## ScInAl2As4 (space group P3m1), +1.5% biaxial strain in the (0001) plane
DFT-PBEsol results
direction-averaged hole mass mh (harmonic mean): 0.318 m_e

## MgSiAs2 (space group P3m1)
DFT-PBEsol results
ΔEf: -0.1 eV per atom

## TiVO3 (space group R3c), -2.4% biaxial strain in the (11-20) plane
DFT-PBE results
highest spin moment of any atom: 1.415 μ_B
⟨σ∥⟩ (tension positive): -4.956 GPa

## ordered TiSi0.5Ge0.5 (space group C2/m), +1.2% biaxial strain in the (001) plane
DFT-PBE results
atomic volume: 16 Å3/atom

## Ni3Cu3Sn2 (space group Pmm2)
DFT-r2SCAN results
atomic volume: 13 Å3/atom

## CuGaSe2 (space group P4/mmm), -3% uniaxial strain along [001]
DFT-PBEsol results
remark: doubtful
uniaxial tensile stress (negative in compression): -6.278 GPa

## R8 germanium (space group R-3), +3% biaxial strain in the (0001) plane, other dimensions held
DFT-PBE results
mean NN distance: 2.541 Å
smallest first-neighbour distance of germanium: 2.526 Å
maximum first-shell Ge–neighbour separation r_max: 2.595 Å

## Mg2ZrSnO6 (space group P4/mmm)
DFT-PBE results
B0: 156 GPa